Calculated properties

HSE gives the (010) facet of Hf2S3 [C2/m, No. 12] (5.3 Å film) a calculated VBM–CBM gap of 0.00 eV.

HISS+SOC predicts that AgPt2 [P21/m, No. 11] has a calculated VBM–CBM gap of 0.00 eV.